Task: estimate the PBEsol+D3(BJ) result for the (110) surface plane of Li2SiO3 (space group Cmc21) (4.7 Å thick film).
Answer: ionisation energy 5.57 eV

Task: estimate the HISS result for LiCrSe2 (space group P-3m1).
Answer: net magnetization 0.75 μB per atom

Task: estimate the LDA result for V2W2CN3 (space group Fmm2).
Answer: mean density of states in a window of roughly ±0.4 eV centred on EF 0.304 states/eV per atom

Q: What does AM05 give for the (100) surface of Sc6RuCo (space group I4/mmm) (11.1 Å film) (remark: doubtful: it includes the strain energy of another functional's geometry)?
A: The γ_surf is 1.48 J/m².